Computed values

## Y2NiTiO6 (space group R3)
r2SCAN+U results
highest spin moment in any atom-centred sphere: 1.69 Bohr magnetons

## Zr10Al6O (space group P-31m)
r²SCAN results
net magnetization: 0.00 μ_B/atom

## Y3Rh9Si2Sb3 (space group P-62m)
r²SCAN results
heat of formation: -0.89 eV/atom

## Fr4HfS4 (space group I-42m)
r2SCAN+rVV10 results
⟨q_Bader⟩(Fr): 0.80 e
⟨q_Bader⟩(Hf): 2.06 e
⟨q_Bader⟩(S): -1.32 e